Calculated properties

When Pd5Se (No. 12) is calculated with r²SCAN+D3(BJ), the mean density of states in a window of roughly ±0.2 eV centred on E_F is 0.716 states/eV per atom.
We ran DFT (r2SCAN) on BaAuGa2 (No. 166) and found that its mean density of states in a window of roughly ±0.2 eV centred on E_F is 0.631 states/eV per atom and its Fermi-surface average of v_F is 4.787 10⁵ m/s.
We ran vdW-DF2 on Hf replacing Nb (Hf_Nb) in D022 NbPd3 (1 in 9) and found that its mean density of states in a window of roughly ±0.4 eV centred on E_F is 0.506 states/eV per atom.
We ran hybrid DFT (HSE06) on wolframite-type scandium tantalate and found that its a is 4.801 angstrom, its b lattice parameter is 5.686 angstrom, its unit-cell edge length c is 5.109 angstrom, its volumetric mass density is 6.906 g/cm^3, its mean nearest-neighbour distance is 1.951 angstrom and its β (conventional cell) is 91.44 deg.
We ran DFT (PBEsol) on Mg14ZrAl (No. 38) and found that its a is 10.15 angstrom, its b lattice parameter is 6.146 angstrom and its unit-cell edge length c is 11.16 angstrom.
When Al3GaGe2O10 (No. 34) is calculated with DFT (r2SCAN), the average distance from Al to its 5 nearest neighbors is 1.868 angstrom.
When Li2MgNi3H9 (No. 164) is calculated with SevenNet-0 (machine-learned potential), the E_f is -0.26 eV/atom.
We ran OFR2 on Na replacing Sr (Na_Sr) in SrAg2S2 (No. 70) (1 in 6) (remark: doubtful: it includes the strain energy of another functional's geometry) and found that its substitution energy E_sub is 3.31 eV.
When a neutral Ru-on-Ir antisite (site 2 of 2) in RuIr3O8 (Immm) (24-atom cell) is calculated with DFT (PBEsol), the mean density of states in a window of roughly ±0.4 eV centred on E_F is 0.484 states/eV per atom.
When Sb replacing P (Sb_P) in In4NPAs2 (No. 6) (1 in 4) is calculated with MS0, the calculated HOMO-LUMO energy gap ΔE_HL is 0.000 eV.
When vanadium replacing Ta in Ti3TaIn2 (No. 123) (1 in 4) is calculated with r²SCAN+SOC (remark: doubtful: it includes the strain energy of another functional's geometry), the substitution energy E_sub is 0.07 eV.
We ran DFT (PBEsol) on Ga2AlNAs2 (Cm) and found that its B_0 is 91 GPa.
We ran hybrid DFT (HSE06) on Al substituting for Si (site 1 of 2) in Ca3Ni4Si4N3 (I4/mmm) (12.5% Al) and found that its mean density of states in a window of roughly ±0.4 eV centred on E_F is 0.180 states/eV per atom.
When a neutral vacancy on the Ti sublattice (V_Ti) (site 1 of 3) in Ti3Ta2NbRu6 (No. 99) (24-atom cell) is calculated with r²SCAN+rVV10, the mean density of states in a window of roughly ±0.4 eV centred on E_F is 0.543 states/eV per atom.
We ran WC on Bi substituting for Sn in NbMoSn4 (I4/mcm) (1 in 16) and found that its mean density of states in a window of roughly ±0.4 eV centred on E_F is 0.599 states/eV per atom.
We ran vdW-DF-cx on Lu replacing In (Lu_In) in roquesite (copper indium sulfide) (1 in 8) (remark: doubtful: it includes the strain energy of another functional's geometry) and found that its substitution energy E_sub is -2.72 eV.
When a neutral Ni-on-Cu antisite (next to 6 Cu and 6 Ni) in Ni2Cu7 (P-31m) (27-atom cell) is calculated with r²SCAN+rVV10, the mean density of states in a window of roughly ±0.4 eV centred on E_F is 0.576 states/eV per atom.
We ran DFT (PBEsol) on a (001)-oriented surface of erbium orthovanadate (ErVO4) (No. 88) (5.5 Å film) and found that its CBM depth below vacuum is 6.30 eV.
We ran DFT (PBEsol) on BaSr2RhO5 (100) (No. 71) (5.7 Å film) and found that its γ_surf is 1.18 J/m².
We ran hybrid DFT (HSE06) on As substituting for Se in chalcopyrite CuInSe2 (I-42d) (1 in 16) (remark: doubtful: it includes the strain energy of another functional's geometry) and found that its substitution energy E_sub is 1.62 eV.
We ran DFT (PBEsol) on InSn2Sb (No. 122) and found that its volume is 34.9 Å³/atom.
We ran PBEsol+DMFT on RuO2 (Pa-3) and found that its highest long-lived on-site d-electron moment in the paramagnetic (PM) phase is 0.531 μ_B and its largest instantaneous d-electron local moment is 1.676 μ_B.
We ran rev-vdW-DF2 on the (110) surface of Mg3Au4Zn (P4/mmm) (6.9 Å film) and found that its mean density of states in a window of roughly ±0.2 eV centred on E_F is 0.271 states/eV per atom.
When the (100) surface of BaMgY2O5 (Immm) (3.8 Å film) is calculated with TPSS, the ionization energy is 4.21 eV.
When a neutral In-on-Bi antisite (next to 8 Bi and 4 Ca) in Ca2InBi5 (I4/mmm) (32-atom cell, from the pure elements) is calculated with DFT (PBEsol) (remark: doubtful), the ΔE_f is 0.00 eV.
We ran DFT (PBEsol) on TiVNi2Si2Ge2 (No. 69) and found that its volume is 12.8 Å³/atom.
When YRhBi2 (100) (No. 129) (4.5 Å film) is calculated with hybrid DFT (HSE06) (remark: doubtful), the CBM depth below vacuum is 3.96 eV.
When a neutral vacancy on the Ge sublattice (V_Ge) (site 6 of 6) in SnGe6STe6 (No. 8) (42-atom cell, from the pure elements) is calculated with DFT (r2SCAN), the ΔE_f is 0.03 eV.
When NaLi2AgI4 (Aem2) is calculated with PET-MAD-S 1.6 (machine-learned potential), the volume is 35.8 Å³/atom.
When the (010) surface of Ru3CuAl8 (Immm) (4.2 Å film) is calculated with HISS, the calculated E_g is 0.00 eV.
When Pu2Pt2In (100) (No. 127) (7.6 Å film) is calculated with DFT (PBEsol) (remark: not the ground state), the vacuum work function is 3.16 eV.
When Ru replacing Ge (Ru_Ge) in L12 Fe3Ge (1 in 8) is calculated with hybrid DFT (HSE06), the mean density of states in a window of roughly ±0.4 eV centred on E_F is 0.436 states/eV per atom, the spin polarization near E_F is -38.18 % and the highest spin magnetic moment among all atomic sites is 3.133 μ_B.